MgO, Cr_i defect, in the growth that favours it most, with chemical potentials relative to the elements of 0 eV for Cr by r2SCAN with HSE06 band edges (remark: a lower state may be missing; not checked against measurements) → charge-state +2 formation energy (E_F at the VB maximum) 1.88 eV, charge-state +1 formation energy (E_F at the VB maximum) 5.62 eV, charge-state 0 formation energy (E_F at the VB maximum) 11.37 eV, charge-state -1 formation energy (E_F at the VB maximum) 18.25 eV, defect formation energy with E_F halfway between the VBM and CBM 8.42 eV
the reaction MoCp(CO)* → Mo(CO)* + (Cp)* on Mo(110) by RPBE//rev-vdW-DF2 (remark: close to its periodic image, so may depend on the cell's size) → barrier height from the adsorbed reactant to the transition state 0.94 eV